Simulation summary

formula & symmetry & theory & result \\
\hline
Hf2Zn2Ga & Cmmm & DFT-r2SCAN & volume-normalized absorption cross section of a small nanosphere in water (400–700 nm) 13 μm²/μm³; volume-normalized absorption cross section of a small nanosphere in water (700–1350 nm) 5.3 μm²/μm³ \\
orthorhombic chromium monoboride & - & DFT-r2SCAN & Cr 3d projected DOS at the Fermi level (states/eV per Cr atom) 0.98; B 2p projected DOS at the Fermi level (states/eV per B atom) 0.061 \\
Ni2IrAu & P4/mmm & DFT-r2SCAN & mean-field ordering temperature 484 K; Curie–Weiss temperature 426 K; spin wave (SW) bandwidth W_SW 757 meV \\
CuMg3O4 & Pm-3m & DFT-r2SCAN & d(log moment)/d(log volume) 0.97; bulk modulus of elasticity 175 GPa \\
SnGe2Cl6 & C2/c & r2SCAN+rVV10 & mean atoms-in-molecules (AIM) charge on Sn 1.32 e; mean atoms-in-molecules (AIM) charge on Ge 1.15 e; mean atoms-in-molecules (AIM) charge on Cl -0.61 e \\
YFeSb2 & P4/nmm & DFT-r2SCAN & average interband contribution to Im(ε) in the 800–2500 nm range 24 \\
CaLa2Rh9 & R-3m & DFT-r2SCAN & spectral width of the indefinite-permittivity range 0.00 eV; average interband contribution to Im(ε) in the 800–2500 nm range 53 \\
VRu6Ga5 & Immm & DFT-r2SCAN & principal EFG component V_zz at the V site 0.19 ×10²¹ V/m²; asymmetry parameter of the electric field gradient at V 0.12; size of the V NMR quadrupolar coupling C_Q 0.233 MHz; highest nuclear quadrupole resonance frequency of vanadium 0.050 MHz \\